r2SCAN+rVV10 run on CrGeOS [Amm2, No. 38] finished: incompressibility = 48 GPa
r2SCAN run on Ta4W3Mo4 [C2/m, No. 12] finished: L* value = 80, CIELAB a* = 1, CIE b* = 1, CIELAB chroma C* = 2
r2SCAN run on YVRu2 [P4/mmm, No. 123] finished: μ_0M_s = 0.043 T, spin polarisation P(EF) = 48 %
r2SCAN run on BaSrPd2 [Pmc21] finished: ε2^inter(3 eV) = 9.8, ε2^inter(5 eV) = 3.9
r2SCAN+rVV10 run on C20H14F4I2N4O2 [P-1, No. 2] finished: closest H–N contact distance = 1.02 Å, closest C–H contact distance = 1.08 Å, closest C–O contact distance = 1.23 Å, closest C–N contact distance = 1.33 Å, closest C–F contact distance = 1.34 Å, C–C nearest-neighbor distance = 1.39 Å
r2SCAN run on CuAu8Ga2 [C2/m, No. 12] finished: ε2^inter(3 eV) = 9.7, ε2^inter(5 eV) = 5.4
r2SCAN+U run on MgCdPu2O8 [Cmmm, No. 65] finished: electric field gradient Vzz at Mg = -1.43 ×10²¹ V/m², ηQ(Mg) = 0.29, unsigned quadrupole coupling constant (QCC) of Mg = 6.90 MHz, position of the highest-frequency peak in the magnesium NQR spectrum = 2.04 MHz, electric field gradient Vzz at Cd = -13.0 ×10²¹ V/m², ηQ(Cd) = 0.51
r2SCAN+U run on AcNiReO6 [P312] finished: 3d orbital population per Ni atom (occupied states) = 8.2, DOS-weighted average of E − E_VBM over occupied Ni 3d states = -2.44 eV, 6d orbital population per Ac atom (occupied states) = 0.9, DOS-weighted average of E − E_VBM over occupied Ac 6d states = -3.63 eV, 5f orbital population per Ac atom (occupied states) = 0.4, DOS-weighted average of E − E_VBM over occupied Ac 5f states = -2.92 eV
r2SCAN run on La2RuC4 [Ibam, No. 72] finished: elastic stiffness constant C44 = 26.3 GPa, elastic stiffness constant C55 = 43.9 GPa, elastic stiffness constant C66 = 38.6 GPa
r2SCAN+rVV10 run on Sn6TeSe5 [C2/m, No. 12] finished: elastic stiffness constant C46 = 26.1 GPa
r2SCAN run on Ca3RuN3 [P6_3/m, No. 176] (remark: With all its spins parallel, the crystal lies 17 meV per spin above this order in r2SCAN, which is far more than in the model. So its spins don't follow the model, and none of these values can be relied on) finished: asymptotic Curie temperature = 14 K
r2SCAN run on Hf2Pt2AlSb [I-42d, No. 122] finished: modulus of elasticity in shear = 71.0 GPa, elastic modulus (E) = 184 GPa, Poisson ratio = 0.30, mass per unit volume = 12.1 g/cc, bulk modulus (K) = 151 GPa, A^U = 0.12
r2SCAN+U run on Ti2V2O7 [P1, No. 1] finished: hole effective mass mh* at 15° from the (001) normal = 2.1 mₑ, hole effective mass mh* at 17° from [010] = 5.2 mₑ, hole eff. mass (13° from bc-plane normal) = 16 mₑ
r2SCAN run on SrHfS3 [P21/m] finished: closest Hf–S contact distance = 2.38 Å, closest Sr–S contact distance = 2.90 Å
r2SCAN run on Rb5Co2O4 [P-1, No. 2] finished: elastic stiffness constant C45 = -0.3 GPa, elastic stiffness constant C46 = -0.5 GPa, elastic stiffness constant C56 = 1.6 GPa
r2SCAN run on ScTi2W [P4/mmm] finished: L* value = 77, CIELAB a* = 0.00, CIE b* = 1, CIELAB chroma C* = 1